DFT results

crystal  case  method  remark  log10 of the uptake rate on Mo(110) over that on dried SiO2 (250 °C)
bare Mo(110) versus dried amorphous SiO2, with strained, exposed Si and 1.4 free OH per nm²  initial uptake of MoCl5 after the inhibitor (dimethylamino)trimethylsilane (100 Pa; a full layer wherever it stays), p<sub>precursor</sub> = 10 Pa  transition-state theory on optB88-vdW//r²SCAN+rVV10 (no better than guessing on published processes)  r2SCAN+rVV10 missed its lab check on sticking probabilities; first steps on ideal surfaces, not a film's selectivity; one patch of a glass that a learned potential made; the slab has a lower form; this approach missed its lab check on selectivity; uptake on Mo(110) may be too high  6.6